Simulation summary

formula	system	theory	remark	result
4H-SiC	mercury incorporated on the silicon sublattice (HgSi), 4H polytype, charge +1, spin 3/2, on the hexagonal site of Si, about C3v symmetry, nucleus: Si with 4 C at 1.86 to 1.89 Å, 1.86 Å from the atom with the most spin, mean of 6 alike	r²SCAN on HSE06 geometries	the isotropic part lacks core polarization	isotropic ²⁹Si hyperfine parameter A_iso 6.51 MHz; axial component b of the ²⁹Si hyperfine tensor (A∥ = a + 2b) -0.36 MHz
initially bare GaAs(110), after adsorbing 17.7 Cl per nm²	removal of one surface atom as GaCl3(g), 1.35 nm² cell	RPBE//r²SCAN+rVV10	not checked against measurements; a rebuilt layer, which a real surface needn't reach; an upper bound	lowest-energy removal cost among the sites examined, any ligands taken off the surface -0.55 eV
the reaction SiH2I2* → SiH2I* + I* on Si-terminated NbSi2(10-12) precovered with 6.5 Br per nm²	1.53 nm² cell	RPBE//rev-vdW-DF2	the surface itself rearranges; the layer rearranges into a higher form than its reference, and a lower one may exist; the barrier may be too low, as DFT didn't follow the whole path; the reactant is unbound in this method, so this means little	activation energy from the adsorbed reactant 2.53 eV
H_i in the interfacial region of GeO2 on Ge(001)	0.3 Å into the amorphous GeO2 from interface 2, bonded to 1 O at charge +1, bonded to 1 O at charge -1, Fermi level at the VBM of Ge, against H2 molecules	r2SCAN meta-GGA	one site in one model; the H stays a proton, with its electrons on the stack's own atoms; not checked against measurements	E_form(q = 0) 0.80 eV
bare W(110)	surface W atom (bonded to 10 W, and to C of the adsorbate; 0.1 Å below the adsorbate-free surface's top heavy atom; one of 2 alike) beside intact adsorbed RuCpEt(CO)2, coverage 0.88 per nm²	r²SCAN on r²SCAN+rVV10 geometries	-	W Bader charge (ground state) 0.27 e; net Bader charge of the core-ionized tungsten atom, core-hole charge included -0.35 e; max–min spread in initial-state W 4f7/2 chemical shifts among like atoms 0.23 eV
zinc blende ZnS	vacant sulfur site (VS), net spin 1 μB at charge -1 and 0 μB at charge -2	DD-r²SCAN	such values missed their lab check	vertical excitation energy from the defect level to the CBM, initial charge state -2 1.15 eV; vertical PL energy, valence band hole captured by the defect at q = -2 2.79 eV
amorphous In-Zn-O with In:Zn = 2:1	O atom (bonded to 2 In and 2 Zn; to 2 In and 1 Zn without the defect; 3.39 Å from the defect) at an O vacancy with one H 3.3 Å away (charge -1; as H on metal; the missing O was bonded to 3 In and 1 Zn; the metals nearest to the vacant site are In at 1.8 Å, In at 1.9 Å, In at 2.0 Å, In at 3.4 Å and In at 3.5 Å)	r2SCAN meta-GGA	such values missed their lab check; a learned potential made the glass; metals trap two of the electrons, and in HSE06 such forms are almost never as stable as charge +1	oxygen-17 quadrupolar coupling C_Q 2.74 MHz; electric field gradient asymmetry parameter 0.53
freestanding Hf0.5Zr0.5O2 membrane with (001) faces and 6 cation layers, derived from the monoclinic P21/c polymorph	Hf and Zr in alternate planes, 2×1 cell, bare, doped with 1 Zn for Hf and 1 O vacancy per 53 Å² cell, dopants in the middle layers	one-shot HSE06 on r²SCAN+rVV10 orbitals and geometries	not checked against measurements; the k-mesh can miss a band edge	ionization energy of the face with the higher pre-doping vacuum level 8.85 eV; vacuum level minus VBM at the face whose vacuum level was lower before doping 8.11 eV; χ, face with the higher vacuum level pre-doping 3.57 eV; χ, face with the lower vacuum level pre-doping 2.83 eV; computed energy gap (counting any surface states) 5.28 eV
hafnon (HfSiO4)	rhenium incorporated on the hafnium sublattice (ReHf)	r²SCAN with HSE06 band edges	the carriers may be the host's own; a charge may not be stable	lowest charge state that is stable -3 e
interstitial O near the interface of amorphous ZrO2 on amorphous Al2O3	4.4 Å into the amorphous ZrO2 from interface 2, bonded to 2 O + 1 Zr at charge +2, bonded to 3 Zr at charge -2	r2SCAN meta-GGA	one site in one model; shallow levels aren't counted; includes a wider rearrangement of the stack; the defect moves or rebonds away from this site; its depth differs with its charge	q(EF = E_VBM), a-ZrO2 1 e; thermodynamically stable charge state for EF at the a-ZrO2 CBM -2 e
amorphous In-Zn-O with In:Zn = 1:2	16 O atoms (those within 4 Å of the defect) at an O vacancy holding two H (charge 0; as two H on metals; the missing O was bonded to 2 In and 1 Zn; nearest metals Zn at 1.8 Å, In at 1.9 Å, In at 2.4 Å, In at 3.1 Å and Zn at 3.6 Å)	r2SCAN meta-GGA	not checked against measurements; a learned potential made the glass	mean initial-state ΔEB(O 1s) relative to the same atoms with no defect 0.08 eV
non-crystalline Na2Si2O5	reaction Si-O + HF → Si-F + H-O of one molecule with one Si-O bond, at one 1.67 Å bond picked as typical, with the attacked Si bonded to 4 O, and the leaving O to 2 Si at an angle of 128° to the bond	r²SCAN+rVV10	barely checked against measurements; a learned potential made the glass; other bonds change too; probably about 0.2 eV too low, to judge by coupled cluster on molecules; the search is unsure in glasses with a metal; the highest of 2 saddles	transition-state energy relative to the gas-phase molecule and pristine glass 0.55 eV